{"formula": "WOF(ads) on Si-terminated WSi2(112), tetragonal phase", "xc": "rev-vdW-DF2", "smallest bond length between W of the adsorbate and Si of the surface [angstrom]": 2.52, "shortest adsorbate-surface W-W bond length [angstrom]": 3.21, "smallest bond length between O of the adsorbate and Si of the surface [angstrom]": 1.68, "tungsten–fluorine bond length in the adsorbate [angstrom]": 1.89, "tungsten–oxygen bond length in the adsorbate [angstrom]": 1.95}